Computed values

Q: What does PBEsol on HSE06 geometries give for Y replacing Si (YSi) in beta-trisilicon tetranitride (P6_3/m) (charge 0, spin 1/2, about Cs symmetry, nucleus: N with 3 Si at 1.71 to 1.74 Å, 2.71 Å from the atom with the most spin, mean of 2 alike)?
A: The ¹⁴N Fermi contact hyperfine constant is 0.32 MHz, the ¹⁴N anisotropic hyperfine constant b (A∥ = a + 2b) is 1.92 MHz, the CQ(¹⁴N) is -2.02 MHz and the N↑ − N↓ in the atom's Voronoi cell is 0.033 electrons.